First-principles data

[HSE] ordered ZnSe0.25S0.75 (P-43m), interstitial copper atom (Cu_i), ordered alloy: dNN(Cu–S) at q = +1 = 2.34 Å